DFT results

Crystal; Case; Theory; Remark; Result
α-cristobalite SiO2(101) slab bearing 4.9 single silanols (≡Si-OH) per square nanometer of surface; "band of the Si-O stretch of OH bonded to Si (mixed with the motion of the slab's own bonds; the higher in wavenumber of 2 such; 2 modes per cell) at the reacting site after the step O-SiMe3* + AlMe3 → O-AlMe2* + SiMe4 (earlier: SiMe3(NMe2) binds at O-H and loses NMe2 as HNMe2), 1.6 nm² cell"; r2SCAN+rVV10; "such values missed their lab check in r2SCAN+rVV10; the product may have lower forms"; "harmonic band position averaged over modes with intensities as weights 978 cm⁻¹; harmonic wavenumber after deuteration (H → D) 953 cm⁻¹"
amorphous Si3N4 at surface coverages of 4.3 nm⁻² for NH2 and 4.3 nm⁻² for NH; "band of the rock of NH2 bonded to Si (mixed with the Si-N stretch of NH2 bonded to Si; the lower in wavenumber of 2 such; 3 modes per cell) at the reacting site before the step N-H* + SiMe3(NMe2) → N-SiMe3* + HNMe2, 1.2 nm² cell"; r2SCAN+rVV10; "such values missed their lab check in r2SCAN+rVV10; one small patch, and a learned potential made the glass"; "harmonic band position averaged over modes with intensities as weights 864 cm⁻¹; harmonic wavenumber after deuteration (H → D) 687 cm⁻¹"
hydroxylated monoclinic ZrO2(-111), with 4.5 bridging OH per nm²; "band of the bend of OH bonded to Hf and two Zr (the higher in wavenumber of 2 such; one mode per cell) at the reacting site before the step O-H* + O-HfCl3* → (O)2HfCl2* + HCl (earlier: HfCl4 binds at O-H and loses Cl as HCl), 1.3 nm² cell"; r2SCAN+rVV10; such values missed their lab check in r2SCAN+rVV10; "harmonic frequency 884 cm⁻¹; harmonic wavenumber after deuteration (H → D) 652 cm⁻¹"
hydroxylated monoclinic HfO2(001), with 7.6 bridging OH per nm²; "band of the antisymmetric Hf-O stretch of OH bonded to two Hf (mixed with the symmetric Hf-O stretch of OH bonded to two Hf; 2 modes per cell) at the reacting site before the step O-H* + HfCl4 → O-HfCl3* + HCl, 1.1 nm² cell"; GGA-PBEsol; "such values missed their lab check in r2SCAN+rVV10; less sure, as it couples to atoms that were held"; harmonic band position averaged over modes with intensities as weights 507 cm⁻¹